Computed values

compound & case & functional & remark & result \\
\hline
gaseous InCl2(NEtMe) & name: dichloro(ethylmethylamido)indium & G0W0@ωB97X-D3(BJ)//ωB97X-D3(BJ) & not checked against measurements & negative of the energy of occupied level 14 relative to vacuum, counted from the highest, degenerate levels grouped 16.3 eV; negative of the energy of occupied level 15 relative to vacuum, counted from the highest, degenerate levels grouped 19.8 eV; negative of the energy of occupied level 16 relative to vacuum, counted from the highest, degenerate levels grouped 21.7 eV; negative of the energy of occupied level 17 relative to vacuum, counted from the highest, degenerate levels grouped 23.7 eV; negative of the energy of occupied level 18 relative to vacuum, counted from the highest, degenerate levels grouped 24.3 eV; negative of the energy of occupied level 19 relative to vacuum, counted from the highest, degenerate levels grouped 24.4 eV \\
gaseous InF3(OMe2) & name: (dimethyl ether)trifluoroindium & G0W0@ωB97X-D3(BJ)//ωB97X-D3(BJ) & not checked against measurements & negative of the energy of occupied level 14 relative to vacuum, counted from the highest, degenerate levels grouped 25.6 eV; negative of the energy of occupied level 15 relative to vacuum, counted from the highest, degenerate levels grouped 25.7 eV; negative of the energy of occupied level 16 relative to vacuum, counted from the highest, degenerate levels grouped 34.1 eV; negative of the energy of occupied level 17 relative to vacuum, counted from the highest, degenerate levels grouped 34.7 eV \\